DFT results

Formula; Space group; Theory; r2SCAN E_ads(CH4, molecular) [eV]
(110)-oriented Co1 La1 Si1 surface; P213; DFT (r2SCAN); -0.19